First-principles data

compound  space group  method  calculated band gap [eV]
InAlSb2  P3m1  DFT (PBE)  0.18